amorphous SiO<sub>2</sub> surface bearing 4.1 OH per square nanometer, etch step (*O)SiF3 + H2(g) → *OH + SiHF3(g) (H2 breaking the last Si-O back bond; once the site has reacted with 2 HF), reaction site: Si, initial bonds to F: 1.56, 1.57 and 1.57 Å, to O: 1.60 Å, bond broken: 1.60 Å, cell area: 1.45 nm²; HSE06-D3(BJ)//r2SCAN+rVV10 with a CCSD(T) cluster correction (remark: not checked against measurements; a better way to the gas may need less; one patch of a glass that a learned potential made; one site of one small amorphous model; the surface is metastable, as it has a lower form); desorption energy of the gas-phase product 0.42 eV